DFT results

At the PBE level, Ti₄Nb₃Sn (P4/mmm, No. 123) shows an elastic shear modulus of 35 GPa and a modulus of elasticity of 97 GPa.
At the PBE level, DyPt2Ga (Pnma) shows an elastic shear modulus of 41.9 GPa and a modulus of elasticity of 113 GPa.
According to r²SCAN, LuOs₂IrB₂ (Cmmm, No. 65) (non-spin-polarized) has an elastic shear modulus of 137 GPa and a modulus of elasticity of 353 GPa.
According to r²SCAN, YCu2Si2 (P4/nmm) has an elastic shear modulus of 41.1 GPa and a modulus of elasticity of 111 GPa.
According to r²SCAN, PtCuGa (Imm2) has an elastic shear modulus of 42.9 GPa and a modulus of elasticity of 119 GPa.
At the r²SCAN level, TlBiS₂ (R3̄m, No. 166) shows an elastic shear modulus of 24 GPa and a modulus of elasticity of 61 GPa.
According to r²SCAN, RePSe (P2₁/c, No. 14) has an elastic shear modulus of 130 GPa and a modulus of elasticity of 308 GPa.
According to r²SCAN, LuTaO4 (I41/amd) has an elastic shear modulus of 33 GPa and a modulus of elasticity of 92 GPa.
At the r²SCAN level, KAu₂ (Fd3̄m, No. 227) (non-spin-polarized) shows an elastic shear modulus of 19 GPa and a modulus of elasticity of 53 GPa.
At the PBE level, MgSn3 (Pm-3m) shows an elastic shear modulus of 10 GPa and a modulus of elasticity of 28 GPa.
According to r2SCAN+rVV10, TlSbS2 (P-1) (no spin) has an elastic shear modulus of 10 GPa and a modulus of elasticity of 27 GPa.
At the r²SCAN level, ScIn₉ (C2/m, No. 12) shows an elastic shear modulus of 18 GPa and a modulus of elasticity of 49 GPa.
At the r²SCAN level, Zr₆AgAu (Pm3̄, No. 200) shows an elastic shear modulus of 46 GPa and a modulus of elasticity of 121 GPa.
According to r²SCAN, RbSiON (Iba2, No. 45) has an elastic shear modulus of 44 GPa and a modulus of elasticity of 108 GPa.
At the PBE level, L12 ScGa₃ shows an elastic shear modulus of 33 GPa and a modulus of elasticity of 85 GPa.
At the PBE level, La₂NiZn₃ (Cm, No. 8) shows an elastic shear modulus of 15.6 GPa and a modulus of elasticity of 43 GPa.
At the r2SCAN+rVV10 level, Li₂MgC (Fm3̄m, No. 225) shows an elastic shear modulus of 20 GPa and a modulus of elasticity of 55 GPa.
According to r2SCAN+rVV10, PbB2O3F2 (P3) has an elastic shear modulus of 65 GPa and a modulus of elasticity of 153 GPa.
According to r2SCAN+U, Mn₃HF₅ (I4₁md, No. 109) has an elastic shear modulus of 28 GPa and a modulus of elasticity of 76 GPa.
According to r²SCAN, Ti2NiAl7 (I4/mmm) has an elastic shear modulus of 95 GPa and a modulus of elasticity of 226 GPa.
At the r²SCAN level, ThTe (P-6m2) shows an elastic shear modulus of 40 GPa and a modulus of elasticity of 102 GPa.
According to r²SCAN, Rb3La2AuO4 (R-3m) has an elastic shear modulus of 29 GPa and a modulus of elasticity of 73 GPa.
At the r²SCAN level, GdBeSi (I4₁md, No. 109) shows an elastic shear modulus of 79.2 GPa and a modulus of elasticity of 185 GPa.
According to r²SCAN, LuNi2Al3 (P6/mmm) has an elastic shear modulus of 81 GPa and a modulus of elasticity of 201 GPa.